Computed values

compound & symmetry & case & method & remark & result \\
\hline
gamma-copper pyrovanadate & - & for T = 300 K & DFT (r2SCAN) & - & lattice thermal conductivity along the a axis 3.5 W/(m K); b-direction phonon thermal conductivity k_ph 2.3 W/(m K); c-axis phonon thermal conductivity k_ph 2.6 W/(m K) \\
fluorite-type AuGa2 & - & - & DFT (r2SCAN) & - & average phonon frequency of the Au atoms 89 1/cm; average phonon frequency of the Ga atoms 133 1/cm \\
Co(VO)2(PO4)2 & P21/c & - & r2SCAN+U & without LO-TO splitting & top zone-centre optical mode 1144 1/cm \\
PbFCl-type bismuth oxybromide & - & for T = 300 K & r2SCAN+rVV10 & - & frequency at 50% cumulative lattice thermal conductivity 49 1/cm; frequency at 90% cumulative lattice thermal conductivity 269 1/cm \\